First-principles data

Calculations on [Pb(C$_3$H$_3$O$_4$)(H$_2$O)$_3$]⁺ dissolved in water (roughly square pyramidal, singlet, ligand bound by 2 carboxyl O, protonated at carboxyl O; ligand, in any protonation state: malonate) with B3LYP-D4/C-PCM with no outer waters yield an O–H bond length of the H with the most positive partial charge of 0.977 angstrom, a zero-point vibrational energy of 359.4 kJ mol⁻¹ and a number of atoms coordinated to Pb of 5. With r2SCAN-D4/SMD//B3LYP-D4, we obtain for Al-P bond breaking by HCl(aq) in AlP modeled as an Al(OH)$_2$(H$_2$O)-PH$_2$ cluster (extra explicit H2O: 3, etchant: 1 mol/L, preassociated, pathway: metal binds incoming ligand first) (remark: this method missed its lab check; the metal has fewer neighbors than in many solids, so may react far more easily than its film; the metal may hold too few waters; ωB97M-V's barriers on metals are below measured ones) a largest free energy barrier at 25 °C measured from the reactants or any preceding minimum of 28.6 kJ mol⁻¹ and a lg(k/s⁻¹) per bond from Eyring theory at 25 °C and c(preassociated etchant) = 1 mol/L of 7.8. Calculations on (001)-oriented polar orthorhombic ZrO$_2$ (space group Pca2_1) between short-circuited (110)-oriented tungsten electrodes (8 cation planes thick, bcc W strained to fit the film, abrupt single-domain model, polarization counted from cubic fluorite, with 1/2 N added for each outermost cation at its top interface, polarized toward the top interface) with LDA on r2SCAN+rVV10 geometries (remark: not checked against measurements) yield an out-of-plane electric field in the film (negative when opposite to the polarization) of -0.3 MV/cm. With RPBE, we obtain for diffusion of the pair of substitutional Ag and a vacancy on Al sites in bulk L12 Al3Sc (remark: not checked against measurements) an energy barrier for migration of 0.96 eV. With r2SCAN+rVV10, we obtain for an Ir substitutional on Bi in BiSbTe₃ in P2/m (an ordered alloy) a distance between Ir and its nearest neighbor Te in the 0 charge state of 2.70 angstrom and a magnitude of the Ir displacement from its lattice site for defect charge 0 of 0.29 angstrom. Calculations on an O atom (bonded to 3 In and 1 Zn; to 2 In and 2 Zn without the defect; 2.19 Å from the defect) at interstitial H (charge -1; as a hydroxyl; nearest metals Zn at 2.4 Å, Zn at 2.4 Å, Zn at 2.6 Å, Zn at 2.8 Å and In at 2.9 Å) in amorphous indium-zinc oxide (1:5 In:Zn) with LAK on r2SCAN geometries (remark: such values missed their lab check; a learned potential made the glass; it may ionize in a larger cell; metals trap two of the electrons, and in HSE06 such forms are almost never as stable as charge +1) yield a ¹⁷O QCC (C_Q) of 2.01 MHz. Calculations on one Sr atom on unsupported 1T-PtSe$_2$ monolayer with one missing Pt atom (landing site for approach from below) with r2SCAN+rVV10 (remark: this method missed its lab check; the atom pulls one of the sheet's from its place) yield an out-of-plane position relative to the sheet center plane of -2.13 angstrom. With r2SCAN, we obtain for a Zn atom (neighbours O at 1.79, 1.82 and 2.11 Å; nearest metal Zn at 3.02 Å; 2.32 Å from the defect) at an O vacancy (charge +2; the missing O was bonded to 5 Zn; nearest metals Zn at 2.3 Å, Zn at 2.3 Å, Zn at 2.4 Å, Zn at 2.6 Å and Zn at 2.7 Å) in amorphous Ga-Zn oxide (Ga:Zn = 1:5) (remark: not checked against measurements; a learned potential made the glass; includes a lasting rearrangement of the glass; without the cell's charged background, about 0.2 eV higher per unit of positive charge; with the core hole its sign may differ) a ΔE$_B$(Zn 1s, initial state) with respect to the pristine-film Zn average of 1.33 eV and an initial-state contribution to the Zn 1s binding energy shift, referenced to the same atom with no defect present of 1.15 eV. Calculations on the recoil ejection of H from the surface of Si(111) with one H on every top Si atom and 1.7 per nm² of further H added (outermost H atom with 1 H-Si bond to the surface, 3.591 eV recoil along the outward surface normal, 1.15 nm² cell, 0 K, single trajectory) with r2SCAN molecular dynamics yield a peak pull-back force F$_{max}$(H) of 2.90 eV/Å, a vertical distance risen by H at the point of strongest force of 0.53 angstrom, an exit angle relative to the surface normal as the hydrogen breaks free of 0 degrees, a lateral KE of the ejected H as it comes clear of 0.00 eV, an instantaneous kinetic energy of the substrate atoms as the H breaks clear of 0.03 eV and a largest substrate-atom displacement u$_{max}$ at the instant the emitted H gets clear of 0.07 angstrom. Calculations on the aqueous cleavage of the Si-O bond of SiH(GeH3)2-OH (a cluster model of SiGe) by H3PO4 (3 further explicit waters, etchant at 1 mol/L, direct path with no adduct) with ωB97M-V/SMD//B3LYP-D4 (remark: this method missed its lab check) yield a largest free energy barrier at 25 °C measured from the reactants or any preceding minimum of 56.8 kJ mol⁻¹, a log10(k$_{Eyring}$/s⁻¹) per bond at 25 °C with 1 mol/L etchant of 2.8 and a log k$_2$ (Eyring, per bond, k$_2$ in M⁻¹ s⁻¹, 25 °C, infinite dilution) of 2.8. Calculations on Fe$_\text{i}$ in m-hafnium oxide (total magnetic moment 3 μB for q = +1 and 2 μB for q = 0) with r2SCAN (remark: the carrier changes its orbital on the way; one vibration describes it poorly; such barriers missed their lab check, and real ones can be far lower) yield a Marcus-theory energy barrier to electron capture, initial charge +1 of 0.00 eV. With r2SCAN molecular dynamics, we obtain for the recoil ejection of Mg from the surface of MgO(100) with 2 F substituted for each O at 11.4 per nm², from the bare surface (PKA: Mg with 5 Mg–F bonds to the surface, depth from topmost atom: 0.45 Å, E$_{PKA}$ = 15.9 eV, direction: outward normal, cell: 1.41 nm², temperature: 0 K, one trajectory) a change in potential energy ΔU at t = 44.31 fs of 10.52 eV, a change in potential energy ΔU at t = 53.59 fs of 10.93 eV, a change in potential energy ΔU at t = 66.15 fs of 11.76 eV, a change in potential energy ΔU at t = 80.01 fs of 12.41 eV and a change in potential energy ΔU at t = 92.56 fs of 12.65 eV. Calculations on vacancy-assisted Ni migration in osmium in #194 (replacing osmium, with an osmium-site vacancy as its partner) with optB86b-vdW on r2SCAN geometries (remark: not checked against measurements) yield an in-plane migration barrier, (001) plane of 2.71 eV, an upper-bound activation energy for migration in three dimensions of 2.81 eV, a highest transition-state energy among the impurity hops, referenced to the ground-state impurity–vacancy complex of 1.79 eV and a solute–vacancy binding energy (positive = attractive) of 0.21 eV. Calculations on a Zn atom (bonded to 5 O at 2.05 to 2.35 Å) in amorphous indium gallium zinc oxide with an atomic ratio of In:Ga:Zn = 5:1:6 (quenched sample no. 7, free of defects) with HSE06 on r2SCAN geometries (remark: such values missed their lab check; a learned potential made the glass) yield a C_Q(⁶⁷Zn) of -7.1 MHz. Calculations on Ca$_\text{Al}$-H$_\text{i}$ in alpha-alumina in #167 (charge +2, spin 1, about C1 symmetry, nucleus: H with 1 O at 0.99 Å, part of the defect, 6.44 Å from the atom with the most spin) with HSE06 yield an isotropic hyperfine constant a of the ¹H nucleus of 0.14 MHz, an electron–nuclear dipolar coupling A$_{dip}$ of ¹H (A∥ = A$_{iso}$ + 2A_dip) of 0.47 MHz and a ∫(ρ↑ − ρ↓) dV over the atom's Voronoi cell of 0.000 electrons. With r2SCAN+rVV10, we obtain for an N atom (bonded to 2 C and Si, and to Mo of the surface; one of 2 alike) of intact adsorbed SiH2(NEt2)2 on clean (110) surface of molybdenum (adsorbed at an areal density of 0.65/nm²) (remark: at best metastable, as a reacted form is lower) a distance from N to its nearest bonded C neighbour of 1.48 angstrom, a largest bond length d(N–C) of 1.49 angstrom, a bond distance R(N–Si) of 1.81 angstrom, a N–Mo(surf) bond length of 2.57 angstrom and a height along the surface normal, measured from the adsorbate-free slab's topmost heavy atom of 2.6 angstrom. Calculations on the first transition state in the aqueous cleavage of the Si-O bond of Si(OSiH3)2(O⁻)-OSiH3 (a cluster model of SiO2 in an alkali) by HF with H3O⁺ (3 further explicit waters, etchant at 1 mol/L, its parts already together, associative path; at this point: Si-F forms and H transfer) with ωB97M-V/SMD//B3LYP-D4 yield a Si–O(leaving group) Wiberg bond index of 0.72, an IAO atomic charge at the Si centre of 1.91 e, an IAO charge q(O) of the leaving atom of -1.00 e and a bond order (Wiberg) of the nascent Si–F bond of 0.20. Calculations on Nb-on-Hf substitutional defect near the amorphous HfO$_2$/amorphous SiO$_2$ heterointerface (d = 0.2 Å from interface 2 into a-HfO$_2$, local coordination 7 × O) with HISS (remark: one site in one model; includes a wider rearrangement of the stack; not converged with the cell's size; the same calculation in HSE06 missed its lab check) yield a (-1/-3) charge transition level above the VBM of amorphous HfO$_2$ of 5.02 eV. Calculations on an O vacancy with extra F near the As-terminated In$_{0.5}$Ga$_{0.5}$As(001)/Al$_2$O$_3$ interface (1.8 Å into amorphous Al$_2$O$_3$ from interface 1, the upper As-terminated In$_{0.5}$Ga$_{0.5}$As(001) face against Al$_2$O$_3$) with TASK (remark: one site in one model; the same calculation in HSE06 missed its lab check) yield an E(+1/-1) − E$_V$, with E$_V$ of In$_{0.5}$Ga$_{0.5}$As of 0.50 eV. With r2SCAN on HSE06 geometries, we obtain for C$_\text{N}$-Vac$_\text{B}$ in h-boron nitride in #194 (at the measured lattice, charge -1, spin 1/2, about C1 symmetry, nucleus: N with 2 B at 1.47 to 1.59 Å and 1 C at 1.59 Å, 1.59 Å from the atom with the most spin) (remark: a lower, rearranged state exists) a ¹⁴N nuclear quadrupole coupling constant of 3.53 MHz and a ∫(ρ↑ − ρ↓) dV over the atom's Voronoi cell of 0.049 electrons. With RPBE//rev-vdW-DF2, we obtain for COOH adsorbed on Ru(0001) precovered with 2.5 acac per nm² (1.59 nm² cell, acac: acetylacetonate) (remark: the same calculation in rev-vdW-DF2 missed its lab check on clean surfaces; the clean surface's cell may differ in width) an adsorption energy penalty vs. the clean surface (positive = weaker binding) of -0.26 eV. With HISS, we obtain for an As vacancy with added 2 H near the interface of Al2O3 on Ga-terminated GaAs(001) (1.7 Å into the GaAs from interface 1, the upper cation-terminated (001) face of GaAs against Al2O3) (remark: one site in one model; the defect moves or rebonds away from this site; includes a wider rearrangement of the stack; the passivant doesn't stay bonded at the defect; its depth differs with its charge; not checked against measurements) an energy released on binding 2 free H atoms at constant charge +3 of 5.03 eV and an energy released on binding 2 free H atoms at constant charge +2 of 3.85 eV. Calculations on a twofold-coordinated N with a dangling bond (bonded to two Si) near Si$_3$N$_4$/Al$_{0.25}$Ga$_{0.75}$N interfaces on polar Al$_{0.25}$Ga$_{0.75}$N faces (4.8 Å into the amorphous Si3N4 from interface 2, the N face, (000-1), of Al0.25Ga0.75N against Si3N4, total charge 0, reaction: N-H + H′2 → N-H′ + HH′) with HSE06 (remark: one path at one site in one model; not checked against measurements) yield an initial-state energy E$_{IS}$ referenced to the isolated neutral passivated dangling bond and H$_2$(g) of 0.65 eV and an E$_{FS}$ relative to isolated neutral passivated site + H$_2$(g) of 0.65 eV. With HSE06, we obtain for interstitial hydrogen near the interfaces of a HfO$_2$/SiO$_2$ bilayer dielectric on Si(001) (2.8 Å on the a-SiO$_2$ side of interface 3, the second one between SiO$_2$ and HfO$_2$, +1 state bonded to 1 O, -1 state bonded to 1 Hf) (remark: one site in one model) a total spin magnetisation in charge state -1 of 0.00 Bohr magnetons, a minimum bond length at the H atom (H–Hf bond), charge state -1 of 1.866 angstrom and an IAO atomic charge of H for the defect in charge state -1 of -0.36 e.